[PBEsol on r2SCAN+rVV10 geometries] free-standing (111) slab of polar orthorhombic (Pca21) ZrO2 with 2 cation layers, [001] polar axis, adsorbate-free, equilibrium in-plane lattice, areas and face polarity taken before relaxation (remark: not checked against measurements; the film left that phase as it relaxed, and what it became depends on the search): excess energy per surface area (mean of both faces, relative to the crystal) = 0.820 J/m², energy relative to the bulk monoclinic (P21/c) phase = 638.0 meV per cation, vacuum level at the polarization's positive face minus that at its negative face = -0.34 eV
[LDA on r2SCAN+rVV10 geometries] a free-standing (001) film of 4 cation layers cut from tetragonal (P42/nmc) HfO2, indexed on a 3.6 × 3.6 × 5.2 Å cell, with 2 × (O replaced by 2 F) on each face per 25 Å² cell (remark: not checked against measurements; the film left that phase as it relaxed, and what it became depends on the search): excess energy per surface area (mean of both faces, relative to the crystal and free HF and H2O at 0 K) = -1.425 J/m², energy relative to the bulk monoclinic (P21/c) phase and free HF and H2O at 0 K = -450.7 meV per cation, energy change from the bare film (per O replaced by 2 F, taking up HF and giving off H2O, negative if favorable) = -2.502 eV, magnitude of the difference between its faces' vacuum levels = 0.01 eV